DFT results

compound; case; theory; remark; quadrupole coupling C_Q of ¹⁷O [MHz]; field-gradient asymmetry η
In-Ga-Zn oxide (amorphous, 2:1:2 metal atomic ratio); "O atom (neighbours Ga at 1.87 Å (which has 5 O), Zn at 1.97 Å (4 O), In at 2.23 Å (5 O), In at 2.31 Å (6 O); 2.96 Å from the defect) at an O vacancy (charge 0; the missing O was bonded to 2 In and 2 Zn; nearest metals Zn at 1.6 Å, Zn at 1.7 Å, In at 1.9 Å, In at 2.6 Å and Ga at 3.4 Å)"; HSE06 on r²SCAN geometries; "such values missed their lab check; a learned potential made the glass"; -1.83; 0.86